Computed values

## bixbyite In$_2$O$_3$, ($\mathrm{Al_{In}}$ + $\mathrm{N_{O}}$) complex, charge 0, spin 1/2, on the In site with 6 O at a mean 2.18 Å, about C1 symmetry, nucleus: In with 1 N at 2.16 Å and 5 O at 2.16 to 2.24 Å, 2.16 Å from the atom with the most spin
HSE06 results
quadrupolar coupling constant C$_Q$ of ¹¹⁵In: -176 MHz
quadrupole asymmetry parameter: 0.88
N↑ − N↓ in the atom's Voronoi cell: -0.006 electrons
s-orbital spin population in the atom's PAW sphere: -0.008 electrons
p contribution to the site's PAW-sphere spin magnetisation: -0.005 electrons
integrated d spin density inside the atomic PAW sphere: 0.002 electrons